DFT results

When P migration along the Σ5 (210)[001] symmetric tilt grain boundary in fcc Rh is calculated with RPBE (remark: the same calculation in r2SCAN missed its lab check), the segregation energy, E_seg, with respect to the most stable bulk site in Rh (negative for attraction) is -1.85 eV.